Ti interstitial inside the layer of free-standing monolayer 2H-MoS2
functional: r2SCAN+rVV10
remark: the same atoms are lower as another defect; not checked against measurements
formation energy when neutral (from hcp Ti): 3.39 eV